First-principles data

Task: estimate the r²SCAN+rVV10 result for BiNaTe2 (space group No. 166).
Answer: largest principal value of the r2SCAN BTE lattice thermal conductivity tensor at 300 K 1.62 W/(m K)

Q: What does r2SCAN give for Al4CdSb4S (space group No. 8) (temperature: 300)?
A: The largest principal value of the r2SCAN BTE lattice thermal conductivity tensor at 300 K is 9.85 W/(m K), the isotopically pure average lattice thermal conductivity at 300 K (r2SCAN, BTE) is 7.82 W/(m K), the r2SCAN BTE 4ph share of heat-carrying phonon scattering at T = 300 K is 18.1 %, the phonon mean-free-path at a normalised accumulated thermal conductivity of 0.5 at 300 K (Peierls–Boltzmann equation, r²SCAN) is 178.2 nm, the κL along a at 300 K (BTE, r2SCAN) is 6.93 W/(m K) and the κph(300 K) parallel to b from the Peierls–Boltzmann equation at the r²SCAN level is 9.85 W/(m K).

As measured, Al2O3 (sapphire, R-3c) has a thermal conductivity of 30.3 W/(m K) (single crystal, in the basal plane).
Task: estimate the r2SCAN result for Al2O3 (space group Pna21) (temperature: 300, grain: 20).
Answer: largest principal value of the r2SCAN BTE lattice thermal conductivity tensor at 300 K 10.17 W/(m K), isotopically pure average lattice thermal conductivity at 300 K (r2SCAN, BTE) 8.34 W/(m K), r2SCAN BTE 4ph share of heat-carrying phonon scattering at T = 300 K 12.6 %, phonon mean-free-path at a normalised accumulated thermal conductivity of 0.5 at 300 K (Peierls–Boltzmann equation, r²SCAN) 31.5 nm, κL along a at 300 K (BTE, r2SCAN) 10.17 W/(m K) and κph(300 K) parallel to b from the Peierls–Boltzmann equation at the r²SCAN level 8.14 W/(m K)

Q: What does r2SCAN give for CdMgGe2As4 (space group No. 82) (temperature: 300)?
A: The largest principal value of the r2SCAN BTE lattice thermal conductivity tensor at 300 K is 8.97 W/(m K), the isotopically pure average lattice thermal conductivity at 300 K (r2SCAN, BTE) is 8.94 W/(m K), the r2SCAN BTE 4ph share of heat-carrying phonon scattering at T = 300 K is 10.8 %, the phonon mean-free-path at a normalised accumulated thermal conductivity of 0.5 at 300 K (Peierls–Boltzmann equation, r²SCAN) is 223.3 nm, the κL along a at 300 K (BTE, r2SCAN) is 8.97 W/(m K) and the κph(300 K) parallel to b from the Peierls–Boltzmann equation at the r²SCAN level is 8.97 W/(m K).

Q: What does r2SCAN give for MoY2O6 (space group No. 15)?
A: The largest principal value of the r2SCAN BTE lattice thermal conductivity tensor at 300 K is 3.67 W/(m K).

Q: What does r2SCAN give for Zn3TeS2 (space group No. 9)?
A: The largest principal value of the r2SCAN BTE lattice thermal conductivity tensor at 300 K is 14.71 W/(m K).

Task: estimate the r2SCAN result for Y6Ca2SrO12 (space group No. 174).
Answer: largest principal value of the r2SCAN BTE lattice thermal conductivity tensor at 300 K 2.87 W/(m K)

Q: What does r2SCAN give for Mg2Li2Ge5O13 (space group No. 2) (temperature: 300)?
A: The largest principal value of the r2SCAN BTE lattice thermal conductivity tensor at 300 K is 1.48 W/(m K), the isotopically pure average lattice thermal conductivity at 300 K (r2SCAN, BTE) is 1.23 W/(m K), the r2SCAN BTE 4ph share of heat-carrying phonon scattering at T = 300 K is 31.0 %, the phonon mean-free-path at a normalised accumulated thermal conductivity of 0.5 at 300 K (Peierls–Boltzmann equation, r²SCAN) is 1.6 nm, the κL along a at 300 K (BTE, r2SCAN) is 1.37 W/(m K) and the κph(300 K) parallel to b from the Peierls–Boltzmann equation at the r²SCAN level is 0.93 W/(m K).

Task: estimate the r2SCAN result for ilmenite NaSbO3 (space group No. 148).
Answer: largest principal value of the r2SCAN BTE lattice thermal conductivity tensor at 300 K 11.99 W/(m K)

Task: estimate the r2SCAN result for Cu2CdGeTeS3 (space group Cm).
Answer: largest principal value of the r2SCAN BTE lattice thermal conductivity tensor at 300 K 3.93 W/(m K)

Task: estimate the r²SCAN+rVV10 result for Rb2MgGeTe4 (space group I-42m).
Answer: largest principal value of the r2SCAN BTE lattice thermal conductivity tensor at 300 K 1.70 W/(m K)

Q: What does r2SCAN give for epsilon-In2S3?
A: The largest principal value of the r2SCAN BTE lattice thermal conductivity tensor at 300 K is 4.41 W/(m K).

Q: What does r2SCAN give for BaAs (space group No. 189)?
A: The largest principal value of the r2SCAN BTE lattice thermal conductivity tensor at 300 K is 2.23 W/(m K).

Q: What does r²SCAN+rVV10 give for ZnCu2SiTe2Se2 (space group No. 42)?
A: The largest principal value of the r2SCAN BTE lattice thermal conductivity tensor at 300 K is 6.55 W/(m K).

Task: estimate the r2SCAN result for SnZrO3 (space group No. 160) (temperature: 300).
Answer: largest principal value of the r2SCAN BTE lattice thermal conductivity tensor at 300 K 6.70 W/(m K), isotopically pure average lattice thermal conductivity at 300 K (r2SCAN, BTE) 6.31 W/(m K), r2SCAN BTE 4ph share of heat-carrying phonon scattering at T = 300 K 5.0 %, phonon mean-free-path at a normalised accumulated thermal conductivity of 0.5 at 300 K (Peierls–Boltzmann equation, r²SCAN) 60.9 nm, κL along a at 300 K (BTE, r2SCAN) 6.70 W/(m K) and κph(300 K) parallel to b from the Peierls–Boltzmann equation at the r²SCAN level 6.70 W/(m K)

Q: What does r²SCAN+rVV10 give for Cd2HgSe2S (space group No. 36)?
A: The largest principal value of the r2SCAN BTE lattice thermal conductivity tensor at 300 K is 1.07 W/(m K).

Task: estimate the r2SCAN result for Zn2TeO5 (space group C2/c).
Answer: largest principal value of the r2SCAN BTE lattice thermal conductivity tensor at 300 K 4.18 W/(m K) and r2SCAN isotope effect P = (κ_pure − κ_nat)/κ_nat on the lattice thermal conductivity at 300 K 0.6 %

Task: estimate the r2SCAN result for Zn2Na2Si2O7 (space group No. 40).
Answer: largest principal value of the r2SCAN BTE lattice thermal conductivity tensor at 300 K 2.98 W/(m K)

Q: What does r2SCAN give for ZnMg4O5 (space group No. 12)?
A: The largest principal value of the r2SCAN BTE lattice thermal conductivity tensor at 300 K is 20.38 W/(m K).

Task: estimate the r²SCAN+rVV10 result for Zn4TeSe3 (space group P-43m).
Answer: largest principal value of the r2SCAN BTE lattice thermal conductivity tensor at 300 K 13.95 W/(m K)

Task: estimate the r2SCAN result for ZnNa2GeO4 (space group No. 7).
Answer: largest principal value of the r2SCAN BTE lattice thermal conductivity tensor at 300 K 7.61 W/(m K)

Task: estimate the r²SCAN+rVV10 result for InHgPSe (space group No. 160).
Answer: largest principal value of the r2SCAN BTE lattice thermal conductivity tensor at 300 K 2.20 W/(m K)

Q: What does r²SCAN+rVV10 give for La2SrTe4 (space group No. 122)?
A: The largest principal value of the r2SCAN BTE lattice thermal conductivity tensor at 300 K is 1.35 W/(m K).

Q: What does r2SCAN give for chalcopyrite SnBeAs2 (space group No. 122)?
A: The largest principal value of the r2SCAN BTE lattice thermal conductivity tensor at 300 K is 26.69 W/(m K).